Simulation summary

With DFT-HSE06, we obtain for Sc$_2$ZnAl$_2$ in P4/mbm, tetragonal a density of states within about 0.4 eV of the Fermi level of 0.370 states/eV per atom.

Calculations on Ti$_5$Se$_8$ in C2/m, monoclinic with TM yield a density of states within about 0.4 eV of the Fermi level of 0.682 states/eV per atom.

With DFT-r2SCAN, we obtain for a substitutional Y impurity at the Nb site (Y$_{Nb}$) in A15 niobium-germanium (1 of 24 replaced) (remark: doubtful: the average over energy may be far from the value at the Fermi level itself, and can even change the other way) a density of states within about 0.4 eV of the Fermi level of 0.983 states/eV per atom.

Calculations on Au substituting for Pt in PtPdSn4 in P4/mmm (1 in 4) with r2SCAN+D3(BJ) yield a density of states within about 0.4 eV of the Fermi level of 0.360 states/eV per atom.

Calculations on a substitutional Pd impurity at the Pt site (Pd$_{Pt}$) (next to 2 Co, 4 Fe, 2 Ni and 4 Pt) in Fe$_4$Co$_2$Pt$_5$Ni$_5$ in Amm2, orthorhombic (1 of 10 replaced) with DFT-r2SCAN yield a density of states within about 0.4 eV of the Fermi level of 0.560 states/eV per atom, a spin polarisation near the Fermi level of -43.70 %, a net spin moment of the cell of 43.75 μB and a largest spin moment on one atom of 3.338 μB.

With DFT-r2SCAN, we obtain for P substituting for S in Zr5Pb3S in P63/mcm (1 in 4) a density of states within about 0.4 eV of the Fermi level of 0.503 states/eV per atom.

Calculations on a substitutional O impurity at the B site (O$_{B}$) in hexagonal tantalum diboride (1 of 16 replaced) with rMS-RPBEl yield a density of states within about 0.4 eV of the Fermi level of 0.263 states/eV per atom.

With DFT-HSE06, we obtain for a neutral P-on-Fe antisite defect (P$_{Fe}$) in SrFe$_2$P$_4$ in I4/mmm, tetragonal (28-atom host supercell) a density of states within about 0.4 eV of the Fermi level of 0.339 states/eV per atom.

With HISS, we obtain for a substitutional Pt impurity at the Pd site (Pt$_{Pd}$) (8-fold site) in MgY$_2$Pd$_3$Al$_4$ in P$\bar{4}$m2, tetragonal (1 of 12 replaced) a density of states within about 0.4 eV of the Fermi level of 0.448 states/eV per atom.

With HSEsol, we obtain for Ni substituting for Cu in Ti6RhCu in Fmmm (1 in 4) a density of states within about 0.4 eV of the Fermi level of 0.681 states/eV per atom.

With DFT-PBEsol, we obtain for TaNbMoRh in F-43m a density of states within about 0.4 eV of the Fermi level of 0.890 states/eV per atom.

With WC, we obtain for a substitutional Ti impurity at the vanadium site (Ti$_{V}$) (8-fold site) in V$_5$BGe$_3$ in P6$_3$/mcm, hexagonal (1 of 20 replaced) a density of states within about 0.4 eV of the Fermi level of 0.713 states/eV per atom.

With HSE03, we obtain for Y5Ag2In in I4/mcm a density of states within about 0.4 eV of the Fermi level of 1.011 states/eV per atom.

With DFT-r2SCAN, we obtain for Pb4SO7 in R3 (remark: doubtful: the average over energy may be far from the value at the Fermi level itself, and can even change the other way) a density of states within about 0.4 eV of the Fermi level of 0.438 states/eV per atom.

Calculations on a substitutional Re impurity at the Pd site (Re$_{Pd}$) (site 2 of 2) in D022 TaPd$_3$ in I4/mmm, tetragonal (with 6.67% rhenium) with DFT-PBEsol yield a density of states within about 0.4 eV of the Fermi level of 0.568 states/eV per atom.

Calculations on Ir$_2$AuZn$_3$ in P4/mmm, tetragonal with MN15-L yield a density of states within about 0.4 eV of the Fermi level of 0.268 states/eV per atom.